First-principles data

PBE0-1/3 predicts that Cd4SSe2Te [P-4m2] (-0.5% uniaxial strain along [001]) has a theoretical band gap of 2.6 eV.

PBEsol+D3 predicts that davemaoite (CaSiO3) [Pm-3m, #221] (uniaxial ε_[001] = -4.5%, ε⊥ = 0) has a theoretical band gap of 4.5 eV.

HSE predicts that Sn2Cd4SeTe5 [P3m1, #156] (at the lattice parameters of Pb4Sn2SeTe5) has a theoretical band gap of 0.0 eV.

HSEsol gives SnSc6GeTe4 [C2/m, #12] a theoretical band gap of 0.0 eV.